- IrTi₅ [Cmmm, no. 65]: MACE-MPA-0 (machine-learned potential) compression modulus 142 GPa